{"formula": "SiO2(101) (α-cristobalite, 4.9 single silanols/nm²)", "case": "gain peak (mostly the O-H stretch of weakly hydrogen-bonded OH bonded to Si) in the infrared difference spectrum (after less before, reacting groups only, field normal to the surface, 20 cm-1 line width) of the step O-SiMe3* + AlMe2(OiPr) → O-AlMe(OiPr)* + SiMe4 (earlier: SiMe3(NMe2) binds at O-H and loses NMe2 as HNMe2), 1.6 nm² supercell", "xc": "r2SCAN+rVV10", "remark": "not checked against measurements; the product may have lower forms", "infrared intensity gained (per cell, as that of one line of the same height) [km/mol]": 18}